Task: estimate the HSE06 hybrid DFT result for a pair made of O replacing N and an Al monovacancy (ON–VAl) in AlN (charge +1, spin 3/2, about Cs symmetry, nucleus: Al with 4 N at 1.87 to 1.89 Å, 1.89 Å from the atom with the most spin) (remark: a state with opposed spins is lower; the ground state is unsure; the isotropic part lacks core polarization).
Answer: isotropic hyperfine parameter a for ²⁷Al -9.69 MHz and axial part b of the aluminum-27 hyperfine interaction (A∥ = A_iso + 2b) 0.36 MHz

Q: What does DD-PBE0 on HSE06 geometries give for Fe replacing Al (FeAl) in alpha-Al2O3 (#167) (charge 0, spin 5/2, about C3 symmetry, nucleus: Al with 6 O at 1.84 to 1.97 Å, 3.22 Å from the atom with the most spin, mean of 3 alike) (remark: the isotropic part lacks core polarization)?
A: The isotropic hyperfine parameter a for ²⁷Al is 0.76 MHz and the axial part b of the aluminum-27 hyperfine interaction (A∥ = A_iso + 2b) is 0.63 MHz.